Simulation summary

[RPBE//rev-vdW-DF2] chd(ads) → cyclo[CH₂CHCHCHCHCH](ads) + H(ads) on CH₂CHCH₂-precovered Ru(0001) (2.9 CH₂CHCH₂ per nm²), 1.02 nm² cell, chd: 1,3-cyclohexadiene (remark: any barrier to entering the layer is left out): TS energy vs. gas-phase reactant = 1.02 eV